In the lab, unstrained SiPt (phase not stated) shows a band gap of 0 eV (metallic, no gap). When SiPt (space group I-4m2) (on the lattice of SiSn) is calculated with DFT-LDA, the calculated bandgap energy is 0.00 eV. When Cu2GaInO4 (space group P-3m1) is calculated with WC, the calculated bandgap energy is 0.45 eV.